{"compound": "Co2PtGa3", "space_group": "P4/mmm", "method": "AM05", "density of states within about 0.4 eV of the Fermi energy [states/eV per atom]": 0.437}
{"compound": "Sc6LiCd2Ga3", "space_group": "Immm", "method": "DFT-PBEsol", "density of states within about 0.4 eV of the Fermi energy [states/eV per atom]": 0.729, "VRH shear modulus G [GPa]": 43.08, "Young's modulus (Voigt–Reuss–Hill average) [GPa]": 108.6, "largest normal-mode wavenumber at the simulation cell's Brillouin-zone center [cm⁻¹]": 368.7, "energy of mixing ΔE_mix (reference states: Sc2CdGa and Sc2LiGa, both in space group Fm-3m) [meV atom⁻¹]": -10.01, "Hill-averaged Poisson ratio": 0.261}
{"compound": "Sn5Pb4Si3", "space_group": "P3m1", "method": "DFT (LDA)", "density of states within about 0.4 eV of the Fermi energy [states/eV per atom]": 0.234}
{"compound": "Ca3InPd4", "space_group": "Im-3m", "method": "DFT-PBEsol", "density of states within about 0.4 eV of the Fermi energy [states/eV per atom]": 0.388, "VRH shear modulus G [GPa]": 20.18, "Young's modulus (Voigt–Reuss–Hill average) [GPa]": 55.80, "largest normal-mode wavenumber at the simulation cell's Brillouin-zone center [cm⁻¹]": 239.2, "energy of mixing ΔE_mix (reference states: CaPd and InPd, both in space group Pm-3m) [meV atom⁻¹]": -34.53, "Hill-averaged Poisson ratio": 0.382}
{"compound": "Cd3Cu3S2Se4", "space_group": "P-3m1", "method": "DFT (LDA)", "remark": "doubtful", "density of states within about 0.4 eV of the Fermi energy [states/eV per atom]": 0.361}
{"compound": "LaMn2Ge2N", "space_group": "Cmmm", "system": "(001) in-plane biaxial strain of -1%", "method": "HSE03", "density of states within about 0.4 eV of the Fermi energy [states/eV per atom]": 0.420, "maximum spin magnetic moment on a single atom [μB]": 3.712, "energy difference ΔE with respect to the unstrained lattice [meV atom⁻¹]": 1.766, "avg. in-plane stress (+ = tension) [GPa]": -1.642}
{"compound": "HgBiAs", "space_group": "P3m1", "method": "rMS-RPBEl", "density of states within about 0.4 eV of the Fermi energy [states/eV per atom]": 0.282}
{"compound": "ordered TiW0.25Mo0.75C", "space_group": "R3m", "method": "vdW-DF-C09", "density of states within about 0.4 eV of the Fermi energy [states/eV per atom]": 0.725}
{"compound": "PdPtAgGa", "space_group": "I4/mmm", "method": "r2SCAN+SOC", "density of states within about 0.4 eV of the Fermi energy [states/eV per atom]": 0.265, "energy of mixing ΔE_mix (reference states: Pt2AgGa and Pd2AgGa, both in space group P4/mmm) [meV atom⁻¹]": -14.24}
{"compound": "SrAlO3", "space_group": "Pm-3m", "method": "DFT-PBEsol", "density of states within about 0.4 eV of the Fermi energy [states/eV per atom]": 0.730, "largest normal-mode wavenumber at the simulation cell's Brillouin-zone center [cm⁻¹]": 706.4}
{"compound": "AuAg4In", "space_group": "Pm", "method": "N12", "density of states within about 0.4 eV of the Fermi energy [states/eV per atom]": 0.275}
{"compound": "Ti4FeS4", "space_group": "I4/m", "method": "DFT (LDA)", "density of states within about 0.4 eV of the Fermi energy [states/eV per atom]": 0.586, "spin polarization around the Fermi energy [%]": -1.33, "maximum spin magnetic moment on a single atom [μB]": 1.999}
{"compound": "ZrTa2SiC2", "space_group": "P63mc", "method": "DFT-PBEsol", "density of states within about 0.4 eV of the Fermi energy [states/eV per atom]": 0.363, "VRH shear modulus G [GPa]": 127.6, "Young's modulus (Voigt–Reuss–Hill average) [GPa]": 322.8, "c11 [GPa]": 360.2, "c12 [GPa]": 123.8, "c13 [GPa]": 186.8}
{"compound": "ordered Ca2IrIn0.5Ga0.5N", "space_group": "I4/mmm", "method": "DFT (LDA)", "density of states within about 0.4 eV of the Fermi energy [states/eV per atom]": 0.449}
{"compound": "Mo2WMn6Pt3", "space_group": "C2/m", "method": "SOGGA11", "density of states within about 0.4 eV of the Fermi energy [states/eV per atom]": 0.992, "spin polarization around the Fermi energy [%]": -15.18, "maximum spin magnetic moment on a single atom [μB]": 0.938}
{"compound": "Y6NbS12", "space_group": "R-3", "method": "DFT (r2SCAN)", "density of states within about 0.4 eV of the Fermi energy [states/eV per atom]": 0.491}
{"compound": "MgWSe4", "space_group": "P2/c", "method": "DFT-PBEsol", "density of states within about 0.4 eV of the Fermi energy [states/eV per atom]": 0.305, "VRH shear modulus G [GPa]": 18.16, "Young's modulus (Voigt–Reuss–Hill average) [GPa]": 49.23, "Hill-averaged Poisson ratio": 0.355, "polycrystalline P-wave velocity [km/s]": 3.588, "shear sound speed (polycrystalline) [km/s]": 1.700}
{"compound": "La2PtSi2Ge", "space_group": "Pmm2", "method": "AM05", "density of states within about 0.4 eV of the Fermi energy [states/eV per atom]": 0.504}
{"compound": "Sc8Si5C", "space_group": "I-4", "method": "optB88-vdW", "density of states within about 0.4 eV of the Fermi energy [states/eV per atom]": 0.499}
{"compound": "Ba4MgZn3Ge4", "space_group": "I-42m", "method": "DFT (r2SCAN)", "density of states within about 0.4 eV of the Fermi energy [states/eV per atom]": 0.151, "largest normal-mode wavenumber at the simulation cell's Brillouin-zone center [cm⁻¹]": 262.4, "energy of mixing ΔE_mix (reference states: BaMgGe and BaZnGe, both in space group P4/nmm) [meV atom⁻¹]": 8.305}
{"compound": "Cr2Ru3Ir3", "space_group": "Fmmm", "method": "DFT-PBEsol", "density of states within about 0.4 eV of the Fermi energy [states/eV per atom]": 0.960, "spin polarization around the Fermi energy [%]": 20.05, "VRH shear modulus G [GPa]": 204.5, "Young's modulus (Voigt–Reuss–Hill average) [GPa]": 509.1, "largest normal-mode wavenumber at the simulation cell's Brillouin-zone center [cm⁻¹]": 261.8, "maximum spin magnetic moment on a single atom [μB]": 1.096}
{"compound": "CoPt3Si8", "space_group": "Pm-3m", "method": "r2SCAN-L", "density of states within about 0.4 eV of the Fermi energy [states/eV per atom]": 0.203, "energy of mixing ΔE_mix (reference states: CoSi2 and PtSi2, both in space group Fm-3m) [meV atom⁻¹]": -11.77}
{"compound": "AgIn2NiBi2", "space_group": "F222", "method": "hybrid DFT (HSE06)", "density of states within about 0.4 eV of the Fermi energy [states/eV per atom]": 0.381}
{"compound": "LaCr2Ge2C", "space_group": "P4/mmm", "method": "DFT (r2SCAN)", "density of states within about 0.4 eV of the Fermi energy [states/eV per atom]": 0.507, "spin polarization around the Fermi energy [%]": 21.37, "maximum spin magnetic moment on a single atom [μB]": 1.904}
{"compound": "AgGeSiAs3", "space_group": "P1", "method": "AM05", "density of states within about 0.4 eV of the Fermi energy [states/eV per atom]": 0.166}
{"compound": "MoWTi2Si2Ge6", "space_group": "C2", "method": "DFT (r2SCAN)", "density of states within about 0.4 eV of the Fermi energy [states/eV per atom]": 0.381, "largest normal-mode wavenumber at the simulation cell's Brillouin-zone center [cm⁻¹]": 360.6, "energy of mixing ΔE_mix (reference states: WTiSiGe3 and MoTiSiGe3, both in space group C2) [meV atom⁻¹]": -0.226}
{"compound": "NbTeSe4", "space_group": "C2/c", "method": "HSE06+D3(BJ)", "density of states within about 0.4 eV of the Fermi energy [states/eV per atom]": 0.348}
{"compound": "Ta2VC3", "space_group": "P4/nmm", "method": "BEEF-vdW", "density of states within about 0.4 eV of the Fermi energy [states/eV per atom]": 0.448}
{"compound": "Mg10GdY", "space_group": "C2/m", "method": "PBEsol+U", "density of states within about 0.4 eV of the Fermi energy [states/eV per atom]": 0.619, "spin polarization around the Fermi energy [%]": -0.12, "maximum spin magnetic moment on a single atom [μB]": 7.091}
{"compound": "B2 ScRu", "space_group": "Pm-3m", "method": "revTPSS", "density of states within about 0.4 eV of the Fermi energy [states/eV per atom]": 0.932}
{"compound": "Ti6Nb4CoPd", "space_group": "I4/mmm", "system": "(110) in-plane biaxial strain of +1.5%", "method": "DFT (r2SCAN)", "density of states within about 0.4 eV of the Fermi energy [states/eV per atom]": 1.246, "avg. in-plane stress (+ = tension) [GPa]": 1.049}
{"compound": "NbVBr6", "space_group": "I4/mmm", "method": "DFT-PBEsol", "density of states within about 0.4 eV of the Fermi energy [states/eV per atom]": 0.733, "largest normal-mode wavenumber at the simulation cell's Brillouin-zone center [cm⁻¹]": 224.8}